First-principles data

* Al2PtBa in R3m, #160, neutral vacancy on the aluminum sublattice (V_Al) (site 1 of 2), 32-atom simulation cell, with respect to the elemental phases: DFT-PBEsol (remark: doubtful) defect formation enthalpy ΔHf 1.56 eV
* Al6Cu2CoRu in P3m1, #156, neutral aluminum-on-ruthenium antisite (Al_Ru), 40-atom simulation cell, with respect to the elemental phases: r2SCAN+SOC defect formation enthalpy ΔHf 1.59 eV